Computed values

| crystal | symmetry | system | method | remark | result |
|---|---|---|---|---|---|
| CoInO4 | P21/c | - | PBEsol+DMFT | - | largest lasting moment of a d shell in the paramagnet 1.777 μB; largest instantaneous moment of a d shell 2.213 μB |
| HfMo3C2N2 | P3m1 | - | PBEsol | - | energy of formation -0.45 eV/atom |
| PbCd3SeTe3 | Pmm2 | - | DD-r2SCANH | - | calculated smallest direct gap 2.548 eV |
| AgCuHgSiS4 | I-4 | - | HISS | - | calculated smallest direct gap 2.134 eV |
| MgHg2Se2Te | Cm | - | PET-OMat-S (machine-learned potential) | - | lowest optical phonon at the zone centre (negative if imaginary) 23.69 cm⁻¹; mean lattice thermal conductivity at 300 K 0.891 W/(m K); mean lattice thermal conductivity at 300 K with a single isotope of each element 0.894 W/(m K) |
| K4IBrCl2F4 | Amm2 | -1.5% equibiaxial strain in (001) | PBEsol | without LO-TO splitting | top optical phonon 359 cm-1 |
| B2NP | P-4m2 | P = 6 GPa | r2SCAN | - | volume 8.5 Å³/atom |
| Na2NiO2 | R-3m | - | PBEsol | - | density 3.342 g/cm³; mean distance to the nearest neighbour 2.115 Å; lattice constant a 3.065 Å; mean distance from the Na site to its 12 nearest neighbours 2.836 Å |
| SnSi5 | I-4m2 | - | GFN1-xTB (tight binding) | - | bulk modulus 81 GPa |
| NbSbP2O10 | P4mm | - | AK13 | - | mean electronic relative permittivity 3.622; long-wavelength refractive index (mean over directions) 1.903; birefringence (extraordinary less ordinary index) 0.010 |
| Ti2GeSi2 | Immm | - | r2SCAN | - | energy of formation -0.47 eV/atom |
| Co4Al4SiGe3 | I4mm | - | PBEsol+SOC | - | density of states within about 0.4 eV of the Fermi level 0.473 states/eV per atom; largest spin moment on one atom 0.452 μB; largest orbital moment on one atom, in size 0.022 μB |